DFT results

At the r2SCAN+D3(BJ) level, Al₂S₂ClBr (Cm, no. 8) ((010) biaxial strain, ε_∥ = +2.4%, ε_⊥ = 0) shows a strain-induced change in total energy of 2.389 meV/atom and an average in-plane normal stress (+ tensile, − compressive) of 0.576 GPa.

According to PBEsol, La3MgN (P4/mmm) (on the lattice of La3ZnN) has a ρ_ab (phonon-limited, 300 K) of 26.65 μΩ·cm, a phonon-limited resistivity along the c axis at 300 K of 45.85 μΩ·cm, an electron-phonon coupling strength λ of 0.527 and a 300 K electron mean free path of 4.482 nm.

According to r2SCAN, Ni₅Sb (Cmmm, no. 65) (remark: without LO-TO splitting) has a maximum zone-center phonon frequency (no LO-TO splitting) of 268 1/cm.

According to SOGGA11-X, TlCuSe₂ (I4̄2d, no. 122) has a calculated energy band gap of 1.33 eV.

At the r2SCAN level, MgAg₂SiO₄ (C2/m, no. 12) shows an avg. NN distance at the Ag site (2 neighbors) of 2.107 Å.

According to MS1, Al₄As₃Sb (Pmm2, no. 25) has an electron effective mass m* of 0.26 m_0.

According to HSE03+SOC, IrTiCa (P4/nmm, no. 129) has a calculated energy band gap of 0.00 eV.

According to N12-SX, AlBP₂ (R3m, no. 160) (at p = 3 GPa) has a calculated energy band gap of 1.27 eV.

According to r2SCAN-L, HgPb₂CdSTe₃ (Pm, no. 6) has a directionally averaged hole effective mass (harmonic mean) of 0.453 m_0.

According to PET-MAD-S 1.6 (machine-learned potential), Al₂GaZn₂ (I4/mmm, no. 139) has a compression modulus of 66 GPa.

According to HSE06, CaSr₄S₅ (I4/mmm, no. 139) has a θ_D^el of 354.5 K.

According to r2SCAN, CoFeB₂ (Imm2, no. 44) has an enthalpy of formation of -0.03 eV per atom.

At the HSE06 level, Pd₈Te (I4/mmm, no. 139) (+2% axial strain along [001] at fixed cross-section) shows a calculated energy band gap of 0.00 eV.

According to MACE-MPA-0 (machine-learned potential), Al₂Ga₅SbAs₆ (R3m, no. 160) (+3% axial strain along [112̄0] at fixed cross-section) (remark: without LO-TO splitting) has a maximum zone-center phonon frequency (no LO-TO splitting) of 323 1/cm.

According to r2SCAN, CaS2 (I4/mcm) has a calculated energy band gap of 1.51 eV.

According to optPBE-vdW, Zn2GaPN4 (I-4) has a compression modulus of 175 GPa.

At the HSE06 level, RuFrCl₆ (R3̄, no. 148) (remark: not the ground state; doubtful) shows a directionally averaged hole effective mass (harmonic mean) of 4.947 m_0.

According to PBEsol+DMFT, CoLuPO (P4/nmm, no. 129) ((001)-plane biaxial strain: -1.5%) has a largest local d moment surviving at long times in the paramagnet of 0.256 Bohr magnetons, a highest instantaneous on-site magnetic moment of the d electrons of 1.391 Bohr magnetons and a quasi-particle mass in units of the bare band mass of 1.458.

At the LDA level, Cd₂Ge₂P₃As (C2, no. 5) shows a directionally averaged hole effective mass (harmonic mean) of 0.074 m_0.

At the PBEsol+DMFT level, NiPt₂Co (P2/m, no. 10) ((001)-plane biaxial strain: +1.2%) shows a calculated energy band gap of 0.00 eV.

At the PBEsol level, Al₄InP₂As₃ (R3m, no. 160) (remark: doubtful) shows a c-axis lattice thermal conductivity at 300 K of 8.192 W m⁻¹ K⁻¹.

At the PBEsol level, AgNaH₃ (I4/mmm, no. 139) (remark: without LO-TO splitting) shows a maximum zone-center phonon frequency (no LO-TO splitting) of 1333 1/cm.

At the HSE06 level, pseudobrookite TiSc₂O₅ shows a calculated direct band gap of 5.022 eV.

At the PBEsol level, Ni₃CoCr (Cm, no. 8) shows a compression modulus of 241 GPa.